First-principles data

r2SCAN predicts that Rb2Pt(OH)6 (R-3) has a cohesive energy including spin-orbit coupling of 3.72 eV atom⁻¹.
r2SCAN gives TiNiPtZn (I-4m2) a cohesive energy including spin-orbit coupling of 4.63 eV atom⁻¹.
r2SCAN predicts that NaMgIrH6 (P-43m) has a cohesive energy including spin-orbit coupling of 3.05 eV atom⁻¹.
r2SCAN gives RbLaPtO3 (C2/m) a cohesive energy including spin-orbit coupling of 5.18 eV atom⁻¹.
r2SCAN gives wadeite-type K2HfSi3O9 a cohesive energy including spin-orbit coupling of 6.23 eV atom⁻¹.
r2SCAN predicts that ZnTaNbO6 (P2_12_12) has a cohesive energy including spin-orbit coupling of 6.32 eV atom⁻¹.
r2SCAN predicts that K2Pt(H2O2)(CN)4 (C2/c) has a cohesive energy including spin-orbit coupling of 4.80 eV atom⁻¹.
r2SCAN gives MgHfIrAl (F-43m) a cohesive energy including spin-orbit coupling of 5.14 eV atom⁻¹.
r2SCAN predicts that Ca6HfS8 (Fm-3m) has a cohesive energy including spin-orbit coupling of 5.14 eV atom⁻¹.
r2SCAN predicts that MgTaNbO6 (P-31c) has a cohesive energy including spin-orbit coupling of 6.59 eV atom⁻¹.
r2SCAN predicts that ilmenite-type LiTaO3 (R-3) has a cohesive energy including spin-orbit coupling of 6.41 eV atom⁻¹.
r2SCAN gives Zr2PtAl3 (R-3m) a cohesive energy including spin-orbit coupling of 5.40 eV atom⁻¹.
r2SCAN+rVV10 gives NaOsCl5 (C2/c) a cohesive energy including spin-orbit coupling of 3.29 eV atom⁻¹.
r2SCAN predicts that TaWCr4 (F-43m) has a cohesive energy including spin-orbit coupling of 4.68 eV atom⁻¹.
r2SCAN predicts that Ca2AlTaO6 (P4mm) has a cohesive energy including spin-orbit coupling of 6.49 eV atom⁻¹.
r2SCAN predicts that La3Hf2O4N3 (Imm2) has a cohesive energy including spin-orbit coupling of 6.92 eV atom⁻¹.